First-principles data

Crystal  Case  Method  Remark  Ru 3d5/2 BE (vs. E$_F$, one-point calibration to experiment) [eV]  Ru 3d5/2 binding energy shift relative to the substrate peak [eV]
Ru(0001), with a quarter layer of O in hcp hollows (2×2)  surface Ru atom (bonded to O and 9 Ru, and to O of the adsorbate; 1.1 Å below the adsorbate-free surface's top heavy atom; one of 4 alike) beside reacted O3 (split into O (on Ru) and O2 (on Ru)), coverage 0.99 per nm²  PBEsol ΔSCF on r2SCAN+rVV10 geometries  other products may be lower  280.27  0.28